DFT results

r2SCAN gives the (001) face of GaInCa2N2 (space group No. 99) (Ca termination above N and In and, on the other side, Ca termination above N and Ga) a mean surface energy of 0.96 J/m² and a mean tensile surface stress averaged over directions of 2.5 N/m.

HSE06 gives a defect pair of Sr incorporated on the Hf sublattice and F at an interstitial site (Sr_Hf–F_i) in m-HfO2 (remark: Sr_Hf–F_i(-1) can rearrange into a lower defect; the host may rearrange around Sr_Hf–F_i(-1); Sr_Hf–F_i can rearrange into a lower defect) a transition level above valence band (-1/-3) of 2.24 eV and a transition level below conduction band (-1/-3) of 3.45 eV.

r2SCAN+rVV10 gives the (0001) face of hexagonal Sb2Te (Te termination above Sb) a work function of 4.5 eV.

r2SCAN+rVV10 gives the (011) face of C13H10CdFNO5 (space group No. 2) (H termination above CH2) an outer atoms move out from slab middle (H) of 0.14 Å.

r2SCAN gives the (10-10) face of SnTi2C MAX phase (Sn (out of Ti2Sn) termination above 2 Ti (out of Ti2Sn) and 2 C) a work function of 3.9 eV.

RPA+ on r2SCAN's orbitals gives diffusion of interstitial Cl in tetragonal SnO (q=+1) (remark: this method missed its lab check) a migration barrier (within the (0 0 1) plane) of 1.22 eV.

r2SCAN gives the (001) face of GaNiTb (space group No. 62) (Tb termination above Ni) an outer atoms move out from slab middle (Tb) of -0.15 Å.

HSE06 predicts that N on B's site in Al7BN8 (space group Cm) has a transition level above valence band (+2/+1) of 0.79 eV, a transition level below conduction band (+2/+1) of 4.26 eV, a transition level above valence band (+1/0) of 1.90 eV, a transition level below conduction band (+1/0) of 3.16 eV, a transition level above valence band (0/-1) of 1.94 eV and a transition level below conduction band (0/-1) of 3.12 eV.

r2SCAN+rVV10 with HSE06 band edges predicts that As incorporated on the S sublattice (As_S) in Ba2P2S6 (space group No. 14) (crystallographic site 4e at (0.31, 0.53, 0.25), synthesis conditions most favoring the defect) has a formation energy with Fermi level at valence band top (charge +3) of -0.29 eV, a formation energy with Fermi level at valence band top (charge +2) of -0.05 eV, a formation energy with Fermi level at valence band top (charge +1) of 0.34 eV, a formation energy with Fermi level at valence band top (charge 0) of 1.38 eV and a formation energy with Fermi level at valence band top (charge -1) of 3.32 eV.

r2SCAN+rVV10 predicts that a neutral vacant Si site (Va_Si) in GeSiTe3 (space group No. 162) (Si-rich) has a unrelaxed formation energy of 2.95 eV.

r2SCAN+rVV10 with HSE06 band edges gives Nb incorporated on the Mo sublattice (Nb_Mo) in MoWS4 (space group No. 35) a transition level above valence band (0/-1) of 0.10 eV and a transition level below conduction band (0/-1) of 1.43 eV.

r2SCAN gives the (001) surface of Ni3P2 (space group C2/m) (ending in NiP over Ni) a surface energy of 0.8 J/m2.

r2SCAN gives the (0001) face of AgSrP (space group No. 194) (a half-occupied layer of Sr termination above AgP) (remark: The ionisation energy lies outside the usual range, so it may be wrong) an outer atoms move out from slab middle (Sr) of -0.39 Å.

r2SCAN predicts that the (111) surface of HoCd (space group Pm-3m) (ending in half a plane of Cd over Ho) has an outer atoms move out from slab middle (Cd) of -0.28 Å.

r2SCAN+rVV10 with HSE06 band edges gives vanadium incorporated on the Mg sublattice in ZnMg3Te4 (space group No. 215) a transition level above valence band (+1/0) of 1.21 eV, a transition level below conduction band (+1/0) of 1.61 eV, a transition level above valence band (0/-1) of 2.72 eV and a transition level below conduction band (0/-1) of 0.10 eV.

r2SCAN predicts that a random substitutional alloy of SrPt0.5Cu1.5Sb2 (space group No. 129) (remark: The cell didn't keep the structure that is given, since the atoms of one kind of site moved 0.24 Å together, so its values are those of a distorted form) has a volume of 23 Å³/atom.

r2SCAN+rVV10 with HSE06 band edges gives a vacant N site (Va_N) in C17H16N2 (space group No. 2) (2i position, fractional coordinates 0.17, 0.87, 0.19) a transition level above valence band (+1/0) of 0.36 eV, a transition level below conduction band (+1/0) of 3.22 eV, a transition level above valence band (0/-1) of 3.06 eV and a transition level below conduction band (0/-1) of 0.52 eV.

r2SCAN with HSE06 band edges predicts that H at an interstitial site (H_i) in VGaO4 (space group No. 12) (at the defect's most favorable μ limit) has a formation energy with Fermi level at valence band top (charge +1) of -2.14 eV, a formation energy with Fermi level at valence band top (charge 0) of 0.52 eV and a formation energy with Fermi level at valence band top (charge -1) of 4.88 eV.

RPA+ on r2SCAN's orbitals gives F migration by the vacancy mechanism in MgO (rock-salt, on O's site, paired with a vacancy of O, charge +3) (remark: The guest and the vacancy have formal charges of one sign, so they may repel, and be kept together only by the definition; this method missed its lab check) a migration barrier (in all three dimensions) of 1.56 eV.

r2SCAN+U gives the (01-12) face of Nb2MnBa3O9 (space group No. 164) (a half-occupied layer of O termination above BaNbO) a moment within spheres of topmost atoms (Mn) of 4.13 μB.

r2SCAN+rVV10 gives a random substitutional alloy of B0.933Pd0.067N (space group No. 194) (remark: The cell didn't keep the structure that is given, since its atoms moved up to 1.4 Å from their sites and it was strained by 8%, so its values are those of a distorted form) a volume of 9 Å³/atom.

r2SCAN with HSE06 band edges predicts that Cl incorporated on the Se sublattice (Cl_Se) in Pt2TlSe3 (space group No. 164) has a transition level above valence band (+1/0) of 0.52 eV, a transition level below conduction band (+1/0) of 0.47 eV, a transition level above valence band (0/-1) of 0.86 eV and a transition level below conduction band (0/-1) of 0.13 eV.

r2SCAN gives the (110) face of A15 IrV3 (a half-occupied layer of V termination above V and Ir) a work function of 4.1 eV.

r2SCAN with HSE06 band edges gives Ga on Sc's site in Sc3GaO6 (space group R-3) (in the growth that favours it most) (remark: further charges may be stable) a formation energy with Fermi level at valence band top (charge +2) of -0.93 eV, a formation energy with Fermi level at valence band top (charge +1) of -0.42 eV and a formation energy with Fermi level at valence band top (charge 0) of 0.47 eV.